Calculated properties

## amorphous InGaZnO4 of low density (5.24 g/cm³), Zn atom (bonded to 4 O at 1.97 to 2.12 Å), defect-free, quenched sample 6
r2SCAN meta-GGA results
remark: such values missed their lab check; a learned potential made the glass
nuclear quadrupole coupling constant C_Q of ⁶⁷Zn: 33.4 MHz
asymmetry parameter of the nuclear quadrupole interaction: 0.05